Calculated properties

At the MACE-MPA-0 (machine-learned potential) level, Cd3In2GeO8 (Cm) shows an E_form of -1.48 eV atom⁻¹.
At the GGA-PBE level, the neutral Sb_Ga defect in InGaAl2Sb4 (Pm) (32-atom cell) shows a calculated gap between the highest occupied and lowest unoccupied levels of 0.042 eV.